DFT results

According to HISS, Cu5Ni2Pt(100) [I4/mmm, No. 139] (7.2 Å film) has a DOS near EF (about ±0.2 eV) of 0.283 states/eV per atom.

According to r²SCAN, ordered Hf0.4Zr0.6N [I4/mmm, No. 139] has a DOS near EF (about ±0.2 eV) of 0.316 states/eV per atom.

At the HSEsol level, Ga2Sc6N(111) [Fm-3m, No. 225] (10.0 Å film) shows a DOS near EF (about ±0.2 eV) of 0.682 states/eV per atom.

According to optB88-vdW, Ti2As(001) [I4/mmm, No. 139] (14.1 Å film) has a DOS near EF (about ±0.2 eV) of 1.040 states/eV per atom.

According to HSE, NiIr4W5 [P4/mmm, No. 123] has a DOS near EF (about ±0.2 eV) of 0.384 states/eV per atom.

According to r2SCAN+SOC, RhHf3S6 [R-3, No. 148] has a DOS near EF (about ±0.2 eV) of 0.481 states/eV per atom.

At the HSE level, GaNi8Pt2(110) [C2/m, No. 12] (6.9 Å film) shows a DOS near EF (about ±0.2 eV) of 0.255 states/eV per atom, a DOS spin polarization near EF of -7.06 % and a maximum local spin moment of 1.034 μB.

According to LDA, the (010) surface of Ti3VC2N2 [C2/m] (4.5 Å film) (remark: doubtful: the average over energy may be far from the value at the Fermi level itself, and can even change the other way) has a DOS near EF (about ±0.2 eV) of 0.484 states/eV per atom.

According to HSE, Zr4C2SbS(11-20) [P-6m2, No. 187] (8.5 Å film) has a DOS near EF (about ±0.2 eV) of 0.410 states/eV per atom.

According to GGA-PBEsol, V3B2 [P4/mbm] has a DOS near EF (about ±0.2 eV) of 0.365 states/eV per atom.

According to r2SCAN+rVV10+SOC, W3Ti(0001) [R-3m, No. 166] (4.6 Å film) has a DOS near EF (about ±0.2 eV) of 1.320 states/eV per atom.

At the r2SCAN+SOC level, Ru7Nb6(10-11) [R-3m, No. 166] (4.4 Å film) shows a DOS near EF (about ±0.2 eV) of 0.985 states/eV per atom.

According to optB88-vdW, GaCuY2(110) [Fm-3m, No. 225] (12.3 Å film) (remark: doubtful) has a DOS near EF (about ±0.2 eV) of 0.728 states/eV per atom.

At the LDA level, PdRh4Ti5(101) [P4/mmm, No. 123] (11.5 Å film) shows a DOS near EF (about ±0.2 eV) of 1.008 states/eV per atom.

At the GGA-PBEsol level, Au4Nb [I4/mmm, No. 139] shows a DOS near EF (about ±0.2 eV) of 0.501 states/eV per atom.

According to r²SCAN, Pd2CaGeSi(100) [I4mm, No. 107] (8.4 Å film) has a DOS near EF (about ±0.2 eV) of 0.533 states/eV per atom.

According to rVV10, a two-dimensional structure of MoTaS3Se [Cm, No. 8] (3 layers) has a DOS near EF (about ±0.2 eV) of 0.563 states/eV per atom.

According to r2SCAN+SOC, GaCu2AgS4(010) [Pmn2_1, No. 31] (12.7 Å film) has a DOS near EF (about ±0.2 eV) of 0.736 states/eV per atom.

At the GGA-PBEsol level, ZnCoY2(110) [Fm-3m, No. 225] (12.0 Å film) shows a DOS near EF (about ±0.2 eV) of 0.844 states/eV per atom.

At the optPBE-vdW level, GaCu2Y2 [C2/c, No. 15] shows a DOS near EF (about ±0.2 eV) of 0.760 states/eV per atom.

At the LDA level, Zr3Mg(001) [Pmmn, No. 59] (11.0 Å film) shows a DOS near EF (about ±0.2 eV) of 0.990 states/eV per atom.

At the vdW-DF level, AlTaY(100) [P4/nmm, No. 129] (6.1 Å film) shows a DOS near EF (about ±0.2 eV) of 1.351 states/eV per atom.

According to GGA-PBEsol, Ti3Sc(001) [Cmcm, No. 63] (7.0 Å film) has a DOS near EF (about ±0.2 eV) of 1.886 states/eV per atom.

According to rMS-RPBEl, a two-dimensional structure of VSiTe [P4/nmm, No. 129] (3 layers) has a DOS near EF (about ±0.2 eV) of 0.592 states/eV per atom.